First-principles data

* HfO₂ (polar orthorhombic Pca2₁) doped with Gd on 6.25% of the cation sublattice and charge-balanced by vacancies on 1.56% of O sites, film orientation (111), biaxial strain +2%, one Hf₃₀Gd₂O₆₃ SQS, switching path: uniform, polar ↔ spacer layer swap: PBEsol (remark: not checked against measurements; another path to the same state is lower) polarisation switching barrier 68.5 meV per formula unit